{"formula": "Al₃NbO₆", "sg": "R-3m, no. 166", "xc": "r²SCAN", "heat of formation [eV per atom]": -3.1}
{"formula": "Cu₃Sn", "sg": "Pmma, no. 51", "xc": "PBEsol", "net magnetization [μB per atom]": 0.0}
{"formula": "FePdSbO₅", "sg": "P2/m, no. 10", "xc": "r2SCAN+U+rVV10", "heat of formation [eV per atom]": -1.4}
{"formula": "Ti₄CrMnInAl", "sg": "P4/mmm, no. 123", "xc": "PBEsol+DMFT at 600 K with a fixed double counting", "DMFT magnetic-ion character of the band-edge states (lesser of the two edge values, 0 if there is no gap or a broad band defines it) [%]": 0.00}
{"formula": "CuAg₂P", "sg": "P-1, no. 2", "xc": "r2SCAN+rVV10", "net magnetization [μB per atom]": 0.0}
{"formula": "Sc₃Ge₂", "sg": "I-42d, no. 122", "xc": "r²SCAN", "average volume per atom [Å³ per atom]": 21}
{"formula": "germanium telluride(0001)", "sg": "R-3m, no. 166", "xc": "r2SCAN+rVV10", "ionisation energy [eV]": 4.2}
{"formula": "KTlBiF6", "sg": "P31c", "xc": "r²SCAN", "density [g/cm^3]": 6.74, "decomposition energy (negative if stable) [meV atom⁻¹]": 17, "atomization energy per atom [eV per atom]": 3.69}
{"formula": "Ta₃Os₂C₃", "sg": "I4/mmm, no. 139", "xc": "r²SCAN", "net magnetization [μB per atom]": 0.0}
{"formula": "Ni₂CuC₂", "sg": "R-3m, no. 166", "xc": "r²SCAN", "net magnetization [μB per atom]": 0.0}
{"formula": "ReRuIr₂", "sg": "Cmcm, no. 63", "xc": "the RPA on the volume (on r2SCAN's orbitals)", "V0 (RPA) [Å³ per atom]": 14.10}
{"formula": "Lu₂ZnO₄", "sg": "P-3m1, no. 164", "xc": "r²SCAN", "density [g/cm^3]": 8.41, "decomposition energy (negative if stable) [meV atom⁻¹]": 128, "atomization energy per atom [eV per atom]": 6.17}
{"formula": "LiBe3O(BO3)(CO3)", "sg": "P1", "xc": "r²SCAN", "net magnetization [μB per atom]": 0.0}
{"formula": "LiPd₂Al(100)", "sg": "I4/mmm, no. 139", "xc": "r²SCAN", "γ_surf [J m-2]": 1.4}
{"formula": "ScHf₂N", "sg": "P2₁/m, no. 11", "case": "compare: mixture", "xc": "BEEF-vdW against the same mixture relaxed again", "BEEF-vdW decomposition energy ΔEd (compound minus competing-phase mixture) [meV atom⁻¹]": 54}
{"formula": "CaY₂S₄", "sg": "Cmmm, no. 65", "xc": "r2SCAN+rVV10", "bulk modulus [GPa]": 68}